Computed values

Task: estimate the r²SCAN result for CaCu6As4 (I4/mmm).
Answer: reflectance dip wavelength 500 nm and reflectance R(λ_dip) 34 %

Task: estimate the r2SCAN+rVV10 result for Na3HoCl6 (P21/c).
Answer: elastic constant C46 -0.1 GPa